DFT results

DFT (PBE) gives a neutral vacant Zr site (site 1 of 2) in ordered Zr1.5Ti0.5N [Amm2, orthorhombic] (24-site supercell, all Δμ = 0 relative to the elemental phases) a ΔEf of 3.3 eV. PET-MAD-S 1.6 (machine-learned potential) gives a neutral Nb vacancy in Ta2NbN3 [Pmc21] (24-atom cell, from the pure elements) a ΔEf of 3.9 eV. DFT (PBE) gives a neutral N antisite on the P site in B2NP [P3m1, trigonal] (36-site supercell, all Δμ = 0 relative to the elemental phases) (remark: doubtful: it includes the strain energy of another functional's geometry) a ΔEf of -1.9 eV. DFT-LDA predicts that a neutral vacant O site (next to 1 W) in tetragonal tungsten trioxide [P4/nmm, tetragonal] (supercell of 32 atoms, under oxygen-rich conditions) (remark: doubtful: it includes the strain energy of another functional's geometry) has a ΔEf of 4.6 eV. DFT (PBEsol) gives a neutral vacant S site (next to 1 Hg and 3 Zn) in ordered Hg0.4Zn0.6S0.4Te0.6 [Cm, monoclinic] (30-site supercell, all Δμ = 0 relative to the elemental phases) a ΔEf of 1.7 eV. PBE+D3(BJ) gives a neutral Al vacancy (site 1 of 2) in InAl2BP4 [P3m1] (32-atom cell, from the pure elements) (remark: doubtful: it includes the strain energy of another functional's geometry) a ΔEf of 3.7 eV. DFT-LDA predicts that a neutral vacant S site (site 1 of 2) in ordered PbS0.6Se0.4 [C2/m, monoclinic] (30-site supercell, all Δμ = 0 relative to the elemental phases) (remark: doubtful: it includes the strain energy of another functional's geometry) has a ΔEf of 2.5 eV. RPBE gives a neutral Ir antisite on the Mo site (next to 4 Cu and 8 Mo) in CuIrMo6 [P4/mmm, tetragonal] (32-site supercell, all Δμ = 0 relative to the elemental phases) (remark: doubtful: it includes the strain energy of another functional's geometry) a ΔEf of -0.8 eV.